First-principles data

high quartz (silica) by rigid-ion Morse (force field) → lowest optical phonon at the zone centre (negative if imaginary) -75.83 cm⁻¹
As2 Ga7 N2 P3 [Cm] by SevenNet-0 (machine-learned potential) → shear modulus (Hill average) 25.81 GPa, Young's modulus (Hill average) 68.56 GPa
Mn1 Nb8 Os6 [Cmm2] by DFT-PBE → lattice constant a 13.94 Å, lattice constant b 13.98 Å, lattice constant c 5.044 Å
hafnium silicate [P-6m2] by DFT-PBEsol → mean electron mass 0.65 m_e